Calculated properties

A $\mathrm{Ni_{Zr}}$ center in monoclinic ZrO$_2$ (charge -1, spin 1/2, about C1 symmetry, nucleus: O with 3 Zr at 2.10 to 2.21 Å and 1 Ni at 2.17 Å, 2.17 Å from the atom with the most spin) was studied in r2SCAN on HSE06 geometries, where its ¹⁷O quadrupole coupling constant equals -1.85 MHz and its Voronoi spin population of the atom equals 0.068 electrons. Within r2SCAN+rVV10, the etch step CH2F2(g) → CH2F (on 1 Al and 1 O) + F (on 1 Al) (CH2F2 breaking its C-F bond) on amorphous Al$_2$O$_3$ with no adsorbates or capping groups (1.11 nm² slab model) (remark: one patch of a glass that a learned potential made) is found to have a slab HOMO energy vs. vacuum before the reaction step of -7.20 eV, an energy of the lowest unoccupied state of the initial slab, referenced to vacuum of -2.90 eV and a transition-state shift in the cell's outward dipole moment, referenced to the surface before the step of 0.50 e Å. Within B2GP-PLYP-D3(BJ)//ωB97X-D3(BJ), the gas-phase dissociative electron attachment e⁻ + Hf(vinyl)(NMe2)3 → Hf(vinyl)(NMe2)2⁻ + NMe2 (remark: not checked against measurements) is found to have a 0 K thermochemical limit for the reaction of 4.10 eV. An O vacancy (charge 0; 1.7 Å into the amorphous SiO2 from the interface; nearest its centre are Si at 1.5 Å, Si at 1.6 Å and O at 2.5 Å) in a stack of SiO$_2$/4H-SiC(11-20) was studied in PBEsol on HSE06 geometries (remark: atoms' shifts narrowly missed their lab check; one small model of the interface), where its Si 2p ΔBE due to the defect (initial state, single atom, r = 1.5 Å from the defect centre) equals -0.16 eV, its Si 2p ΔBE due to the defect (initial state, single atom, r = 1.6 Å from the defect centre) equals -0.16 eV, its defect-induced initial-state O 1s binding-energy shift averaged over 2 atoms 2.5 Å from the defect center (lower-valued of 2 site types at that distance) equals 0.03 eV, its defect-induced initial-state O 1s binding-energy shift for one atom 2.5 Å from the defect center (higher-valued of 2 site types at that distance) equals 0.07 eV, its C 1s ΔBE due to the defect (initial state, single atom, r = 2.7 Å from the defect centre) equals -0.01 eV and its Si 2p ΔBE due to the defect (initial state, single atom, r = 2.9 Å from the defect centre) equals -0.04 eV. Within r2SCAN molecular dynamics, the B PKA in BN (space group #216) (individual trajectory, 184-atom cell, T = 0 K, struck atom bound to 4 N atoms and given 61.6 eV of kinetic energy, directed about 3° from [-1-1-1] and 68° from the direction of a bonding partner, N atom 4.7 Å forward along the recoil axis at a lateral offset of 0.2 Å) is found to have a PKA kinetic energy at t = 258.78 fs of 0.10 eV. An H atom (of a hydroxyl; nearest O at 0.981 and 1.80 Å; its O has In at 2.09 Å (which has 5 O), In at 2.12 Å (6 O)) at an O vacancy holding two H (charge +2; as one H on metal and a hydroxyl; the missing O was bonded to 2 In and 2 Ga; nearest metals Ga at 1.9 Å, In at 2.2 Å, In at 2.3 Å, Ga at 3.3 Å and Ga at 3.5 Å) in In-Ga-O in the amorphous phase (In:Ga at. ratio 2:1) was studied in LAK on r2SCAN geometries (remark: such values missed their lab check, which had only other elements; a learned potential made the glass), where its nuclear quadrupole coupling constant C_Q of ²H equals 0.241 MHz and its EFG tensor asymmetry equals 0.07. Within optB86b-vdW on r2SCAN geometries, vacancy-assisted germanium migration in TiB$_2$ (space group #191) (Ti-substitutional, in a pair with V_Ti, rich limits at Δμ$_i$ = 0 or zero vacancy formation energy, whichever is reached first, without other compounds) (remark: the same calculation in r2SCAN missed its lab check; may not be converged with the cell's size; diffusion in real samples may be far faster) is found to have a Ti-rich activation energy for diffusion via equilibrium vacancies of 9.35 eV and a B-rich activation energy for diffusion via equilibrium vacancies of 6.06 eV. Within DFT (r2SCAN), Mg on Ga's site next to Te on P's site in zinc-blende GaP (space group F-43m) (charge 0, atom: Mg with 3 P at 2.43 Å and 1 Te at 2.72 Å, part of the defect) is found to have a Mg Bader charge q (ground state) of 1.54 e. Within HSE06 on r2SCAN geometries, an O atom (neighbours Ga at 1.86 Å (which has 5 O), Ga at 1.88 Å (5 O), Zn at 1.94 Å (4 O), Zn at 2.45 Å (4 O); 2.51 Å from the defect) at interstitial H (charge -1; as H on metal; nearest metals Zn at 1.7 Å, Ga at 1.8 Å, Zn at 3.1 Å, Zn at 3.2 Å and Ga at 3.2 Å) in amorphous Ga-Zn oxide (Ga:Zn = 1:1) (remark: such values missed their lab check; a learned potential made the glass; usually not the lowest form at this charge; the sign means little, as η is near 1) is found to have a C_Q(¹⁷O) of -3.36 MHz and an EFG tensor asymmetry of 0.96. The $\mathrm{C_{i}}$-$\mathrm{Ge_{C}}$ associate in cubic diamond (C) (charge +1, spin 1/2, about C1 symmetry, nucleus: C with 3 C at 1.30 to 1.44 Å, part of the defect and with the most spin) was studied in r2SCAN on HSE06 geometries (remark: in a test radical the isotropic part was over 25% off the all-electron value), where its carbon-13 contact hyperfine coupling equals 141 MHz and its dipolar part of the ¹³C hyperfine interaction, (A∥ − A$_{iso}$)/2 equals 61.4 MHz. the RhCp(C2H4)2/N$_2$H$_4$ thermal ALD process for Rh on Rh(111) (doses: 10 Pa for 2 s then 100 Pa for 10 s, with 5 s purges) was studied in a mean-field microkinetic model on r2SCAN+rVV10//rev-vdW-DF2 (worse than guessing on published processes) (remark: this model missed its lab check; the model has no sink for the precursor's carbon, so any that stays limits growth; the slab's lower magnetic state isn't used; no growth of Rh, with solid C favoured; that may be false, as this functional puts deposition too far uphill; not yet steady), where its net Rh GPC at 200 °C equals 0.00 atoms/nm². Within DD-r2SCAN + one-dimensional multiphonon theory with HSE06 coupling, a $\mathrm{Ti_{Si}}$ center in sinoite (Si$_2$N$_2$O) (spin magnetic moments of 1 and 2 μB in charge states -1 and -2, respectively) (remark: one charge is never the lowest (negative U); depends on where the coupling is taken; such values missed their lab check badly, and real capture can be far faster) is found to have a σ$_n$(T = 300 K) for direct multiphonon capture of an electron at a defect of charge -1 of 2.6e-22 cm².